Computed values

In2CrTe3S (Pmmn) was studied in DFT (r2SCAN), where its magnetization M equals 0.00 μB per atom. NbPtGe (Pnma) was studied in DFT (r2SCAN), where its magnetization M equals 0.00 μB per atom. Within DFT (r2SCAN), SrNi2Ge (P63/mmc) is found to have a magnetization M of 0.00 μB per atom. PdSnS (P213) was studied in DFT-PBE, where its magnetization M equals 0.00 μB per atom.